Simulation summary

Formula; Space group; System; Method; Mean density of states in a window of roughly ±0.2 eV centred on E_F [states/eV per atom]
(001)-oriented orthorhombic BaAuGa2 surface; Cmcm; slab thickness = 14.4 Å; TASK; 0.440